First-principles data

Compound  Space group  Theory  Result
rhombohedral Sc4RhPd2  No. 166  r2SCAN  ρλ along the worst axis 21.6 ×10⁻¹⁶ Ω m²
orthorhombic SrRh2Si2  No. 70  r2SCAN  ρλ along the worst axis 74.7 ×10⁻¹⁶ Ω m²
monoclinic Ni3Rh  No. 12  r2SCAN  ρλ along the worst axis 8.22 ×10⁻¹⁶ Ω m²; transport spin polarisation 19 %
monoclinic CsPuIrO6  No. 12  r2SCAN+U  ρλ along the worst axis 257 ×10⁻¹⁶ Ω m²; transport spin polarisation 28 %
tetragonal Hf3NbRu2  No. 123  r2SCAN  ρλ along the worst axis 19.3 ×10⁻¹⁶ Ω m²
tetragonal Rh4IrGa5  No. 123  r2SCAN  ρλ along the worst axis 19.0 ×10⁻¹⁶ Ω m²
orthorhombic RhPt3In2  No. 26  r2SCAN  ρλ along the worst axis 24.7 ×10⁻¹⁶ Ω m²
monoclinic Sr3Ga2Al4  No. 12  r2SCAN  ρλ along the worst axis 53.2 ×10⁻¹⁶ Ω m²
orthorhombic NbCo2Ir  No. 63  r2SCAN  ρλ along the worst axis 21.2 ×10⁻¹⁶ Ω m²
hexagonal Sc6CoP2  No. 189  r2SCAN  ρλ along the worst axis 59.1 ×10⁻¹⁶ Ω m²; transport spin polarisation 40 %
orthorhombic BaSrCuGe3  No. 69  r2SCAN  ρλ along the worst axis 141 ×10⁻¹⁶ Ω m²
TaPt6Al  P4/mmm  r2SCAN  ρλ along the worst axis 57.0 ×10⁻¹⁶ Ω m²
trigonal TaMo3Fe8  No. 156  r2SCAN  ρλ along the worst axis 19.0 ×10⁻¹⁶ Ω m²; transport spin polarisation -9 %
La2Pd3PtP4  P-4m2  r2SCAN  ρλ along the worst axis 52.6 ×10⁻¹⁶ Ω m²
Cu2NiSiS4  Fmm2  r2SCAN  ρλ along the worst axis 212 ×10⁻¹⁶ Ω m²
monoclinic BaMgZn  No. 12  r2SCAN  ρλ along the worst axis 31.2 ×10⁻¹⁶ Ω m²
rhombohedral Ca3LaRh8  No. 160  r2SCAN  ρλ along the worst axis 11.9 ×10⁻¹⁶ Ω m²
Sc8PdAg2  C2/m  r2SCAN  ρλ along the worst axis 84.5 ×10⁻¹⁶ Ω m²
orthorhombic CuAuSi  No. 69  r2SCAN  ρλ along the worst axis 32.7 ×10⁻¹⁶ Ω m²
orthorhombic La2PtCuGe4  No. 38  r2SCAN  ρλ along the worst axis 34.8 ×10⁻¹⁶ Ω m²
WPt12Ga3  P4/mmm  r2SCAN  ρλ along the worst axis 46.7 ×10⁻¹⁶ Ω m²; transport spin polarisation 15 %
orthorhombic Cu5AgZn2  No. 38  r2SCAN  ρλ along the worst axis 10.0 ×10⁻¹⁶ Ω m²
tetragonal Mg3TaPt4  No. 123  r2SCAN  ρλ along the worst axis 14.0 ×10⁻¹⁶ Ω m²
orthorhombic PtCu2Au2  No. 65  r2SCAN  ρλ along the worst axis 10.5 ×10⁻¹⁶ Ω m²